First-principles data

Within GGA-PBEsol, P substituting for Se in PdTeSe (P3m1) (11.1% P) is found to have an electronic DOS in a window of about ±0.4 eV centered on the Fermi energy of 0.432 states/eV per atom. Within r²SCAN, ordered K0.5Li0.5 (Pm-3m) is found to have an electronic DOS in a window of about ±0.4 eV centered on the Fermi energy of 0.617 states/eV per atom and an enthalpy of mixing ΔH_mix with respect to pure Im-3m potassium and Im-3m lithium of 166.3 meV atom⁻¹. Within GGA-PBEsol, a P atom occupying a S lattice site in tetrapalladium sulfide (Pd4S) (P-42_1c) (1 in 8) is found to have an electronic DOS in a window of about ±0.4 eV centered on the Fermi energy of 0.568 states/eV per atom. Within GGA-PBEsol, Li4Ag8ZnGa3 (Pm-3m) (remark: doubtful: the k-mesh, or the interpolation on it, may be too coarse) is found to have an electronic DOS in a window of about ±0.4 eV centered on the Fermi energy of 0.226 states/eV per atom and an excess enthalpy over a mechanical mixture of Fm-3m LiAg2Ga and Fm-3m LiAg2Zn of -3.404 meV atom⁻¹. Within LDA, SnMoS4 (C2/m) is found to have an electronic DOS in a window of about ±0.4 eV centered on the Fermi energy of 0.405 states/eV per atom. Within revPBE, RuZrTiN3 (P3m1) is found to have an electronic DOS in a window of about ±0.4 eV centered on the Fermi energy of 0.393 states/eV per atom. MoGeSi (I4mm) was studied in RPBE, where its electronic DOS in a window of about ±0.4 eV centered on the Fermi energy equals 0.188 states/eV per atom. Within LAK, a Zr atom occupying a Ti lattice site (site 3 of 3) in Ti4Nb3Al9 (P4/mmm) (1 in 8) is found to have an electronic DOS in a window of about ±0.4 eV centered on the Fermi energy of 0.546 states/eV per atom. Within GGA-PBE, MoSiC2 (P3m1) is found to have an electronic DOS in a window of about ±0.4 eV centered on the Fermi energy of 0.347 states/eV per atom. Within PBE+D3(BJ), a neutral Au-site vacancy (next to 9 Au and 3 Sn) in ζ′-Au5Sn (24-atom cell) is found to have an electronic DOS in a window of about ±0.4 eV centered on the Fermi energy of 0.298 states/eV per atom. Within PBE+D3, CuPt-ordered GaAs0.5Sb0.5 (R3m) is found to have an electronic DOS in a window of about ±0.4 eV centered on the Fermi energy of 0.038 states/eV per atom. In substituting for Si (site 2 of 2) in PdNiSi2 (Pmn21) (1 in 16) was studied in GGA-PBEsol, where its electronic DOS in a window of about ±0.4 eV centered on the Fermi energy equals 0.295 states/eV per atom.